Computed values

When ZnBeS2 (Cm) is calculated with r2SCAN meta-GGA, the static relative permittivity is 8.0.
When ScSr2O3Cl (P4/nmm) (-3% uniaxial strain along [110]) is calculated with r2SCAN meta-GGA, the static relative permittivity is 21.4.
We ran DFT (PBEsol) on ZrHf2N4 (C2/m) (remark: doubtful: two programs disagree under PBEsol) and found that its static relative permittivity is 44.8.
We ran r2SCAN meta-GGA on BeNa2S2 (Ibam) and found that its static relative permittivity is 8.5.
When K2AsOF5 (I4mm) is calculated with r2SCAN+D4, the static relative permittivity is 5.1.
When Al3InSc2N6 (P-3m1) is calculated with GAM, the static relative permittivity is 42.3.
When SrB2PtO6 (R-3) (at 6 GPa) is calculated with r2SCAN meta-GGA, the static relative permittivity is 8.1.
When scheelite-type HfSiO4 (I41/a) (-2.4% biaxial strain in the (110) plane) is calculated with DFT (PBEsol), the static relative permittivity is 14.9. As measured, unstrained HfSiO4 (amorphous) has a static permittivity of 15.
When K2Fr2OBr2 (I4/mmm) is calculated with r2SCAN+D3(BJ)-ATM, the static relative permittivity is 6.9.
We ran r2SCAN meta-GGA on MgIn2SeS3 (P1) (+2.4% uniaxial strain along [100]) and found that its static relative permittivity is 8.2.
We ran DFT (PBEsol) on AcCsSeTe (R3m) and found that its static relative permittivity is 12.1.
When AlCsTe2 (C2/c) is calculated with DFT (PBEsol), the static relative permittivity is 9.0.